Formula & Symmetry & Case & Theory & Result \\
\hline
P$_{2}$Se & P$\bar{3}$m1 & - & rev-vdW-DF2 & volume 19 Å³/atom \\
Ni$_{2}$ZrSi$_{2}$ & I4/mmm & +1% equibiaxial strain in (100) & hybrid DFT (HSE06) & DOS near E$_{F}$ (about ±0.2 eV) 0.369 states/eV per atom; E$_{strain}$ 2.618 meV per atom; average in-plane stress (σ$_{xx}$ + σ$_{yy}$)/2 (tensile > 0) 3.007 GPa \\
TlSbSeTe & R3m & - & PET-OMAD-S (machine-learned potential) & C$_{44}$ 28.11 GPa; ν$_{H}$ 0.265; longitudinal sound speed in the polycrystalline material 2.694 km/s; transverse sound velocity v$_{t}$ of the polycrystalline aggregate 1.524 km/s; elastic Debye temperature θ$_{D}$ 162.7 K \\
Ru$_{7}$W$_{6}$ & R$\bar{3}$m & - & PET-OMat-S (machine-learned potential) & volume 15 Å³/atom \\